Simulation summary

| formula | symmetry | system | functional | result |
|---|---|---|---|---|
| Fe3Co4Ni5 | Pmm2 | - | PET-OMat-S (machine-learned potential) | B0 178 GPa |
| rhombohedral intermetallic NbAg4 | R-3m, no. 166 | - | PET-OMat-S (machine-learned potential) | C44 26.29 GPa; ν (Hill average) 0.403; aggregate compressional wave velocity VP 3.598 km s⁻¹; vt (polycrystal) 1.450 km s⁻¹; θD from elastic constants 186.9 K |
| tetragonal CdCN2 | I-42d, no. 122 | cell parameters taken from ZnCN2 | PBEsol | mean distance to the closest neighbouring atom 1.445 Å; Cd-site bond length averaged over the 4 nearest neighbours 2.160 Å |
| trigonal AlIn3NSb3 | P3m1, no. 156 | - | PBEsol | B0 51 GPa |